compound	symmetry	method	result
lithium cyanamide	I4/mmm, tetragonal	DFT-r2SCAN	Li RMS displacement per axis at 298 K 0.128 angstrom; C RMS displacement per axis at 298 K 0.106 angstrom; N RMS displacement per axis at 298 K 0.119 angstrom
NbSbO$_5$	C2/c, monoclinic	DFT-r2SCAN	Nb RMS displacement per axis at 298 K 0.073 angstrom; Sb RMS displacement per axis at 298 K 0.053 angstrom; O RMS displacement per axis at 298 K 0.090 angstrom
hexagonal titanium diboride	-	DFT-r2SCAN	Ti RMS displacement per axis at 298 K 0.045 angstrom; B RMS displacement per axis at 298 K 0.056 angstrom
Ti$_6$O	P-31m, trigonal	DFT-r2SCAN	Ti RMS displacement per axis at 298 K 0.072 angstrom; O RMS displacement per axis at 298 K 0.070 angstrom
ordered Hf$_{0.5}$Zr$_{0.5}$O$_2$	Cmmm, orthorhombic	DFT-r2SCAN	Hf RMS displacement per axis at 298 K 0.060 angstrom; Zr RMS displacement per axis at 298 K 0.062 angstrom; O RMS displacement per axis at 298 K 0.075 angstrom
K3ZnH5	I4/mcm	DFT-r2SCAN	K RMS displacement per axis at 298 K 0.161 angstrom; Zn RMS displacement per axis at 298 K 0.133 angstrom; H RMS displacement per axis at 298 K 0.222 angstrom
thoreaulite (SnTa$_2$O$_6$)	-	DFT-r2SCAN	Sn RMS displacement per axis at 298 K 0.092 angstrom; Ta RMS displacement per axis at 298 K 0.058 angstrom; O RMS displacement per axis at 298 K 0.080 angstrom
Ga$_4$GeSb$_2$Se	I-42m, tetragonal	r²SCAN+rVV10	Ga RMS displacement per axis at 298 K 0.108 angstrom; Ge RMS displacement per axis at 298 K 0.101 angstrom; Sb RMS displacement per axis at 298 K 0.098 angstrom; Se RMS displacement per axis at 298 K 0.095 angstrom